Calculated properties

When orthorhombic In1 Ni2 Zr2 (Cmmm) is calculated with r2SCAN, the formation energy from the elements is -0.51 eV per atom. When cubic Li1 Pt1 Rh1 Si1 (F-43m) is calculated with r2SCAN, the formation energy from the elements is -0.86 eV per atom. We ran r2SCAN on rhombohedral C2 K2 O6 Rb1 (R-3m) and found that its formation energy from the elements is -1.73 eV per atom. When tetragonal Ca2 Cu3 Ge4 Ru1 (P-4m2) is calculated with r2SCAN, the formation energy from the elements is -0.39 eV per atom. When orthorhombic Mo1 Nb1 Ni6 (Pmm2) is calculated with r2SCAN, the formation energy from the elements is -0.17 eV per atom. We ran r2SCAN on monoclinic Cu1 Ga3 Ni6 (P2₁/m) and found that its formation energy from the elements is -0.25 eV per atom. When orthorhombic Cd1 Gd1 Rb1 Te3 (Cmcm) is calculated with r2SCAN+rVV10, the formation energy from the elements is -1.26 eV per atom. We ran r2SCAN+rVV10 on SnGeSe3 (P21/c) and found that its formation energy from the elements is -0.36 eV per atom. We ran r2SCAN on tetragonal Al9 Ir2 Y1 (I4₁/amd) and found that its formation energy from the elements is -0.60 eV per atom. When Ag3ReCl7 (Cm) is calculated with r2SCAN+rVV10, the formation energy from the elements is -0.74 eV per atom. We ran r2SCAN on rhombohedral Mg1 Zr2 (R-3m) and found that its formation energy from the elements is 0.04 eV per atom. When monoclinic Ba3 Ge2 Si2 (C2/m) is calculated with r2SCAN, the formation energy from the elements is -0.55 eV per atom. We ran r2SCAN on Sr3ScSn2O9 (P-3m1) and found that its formation energy from the elements is -2.65 eV per atom. We ran r2SCAN on Mg4ZrPt15 (P4/mmm) and found that its formation energy from the elements is -0.73 eV per atom. We ran r2SCAN on Mg2Co3P (P63/mmc) and found that its formation energy from the elements is -0.27 eV per atom. When SmTl3 (Pm-3m) is calculated with r2SCAN, the formation energy from the elements is -0.37 eV per atom. Experiment gives it a formation enthalpy of -37.91 kcal/mol, or -0.411 eV/atom (AuCu3 type, 298 K, DTA). We ran r2SCAN+U on Cu3NiO(PO4)2 (P21/c) and found that its formation energy from the elements is -1.71 eV per atom. We ran r2SCAN on La3Rh2In4 (P-6) and found that its formation energy from the elements is -0.77 eV per atom. We ran r2SCAN on Zr2Mn3Ir (R-3m) and found that its formation energy from the elements is -0.47 eV per atom. We ran r2SCAN+U on RbFeRu2O8 (C2/m) and found that its formation energy from the elements is -1.26 eV per atom. We ran r2SCAN on orthorhombic B6 Mn2 Sr1 (Immm) and found that its formation energy from the elements is -0.40 eV per atom. We ran r2SCAN on SrMgRh (P-62m) and found that its formation energy from the elements is -0.28 eV per atom. We ran r2SCAN on tetragonal Al1 Fe1 W1 (I4mm) and found that its formation energy from the elements is -0.05 eV per atom. When monoclinic Cu3 Ge2 Sr1 (C2/m) is calculated with r2SCAN, the formation energy from the elements is -0.28 eV per atom.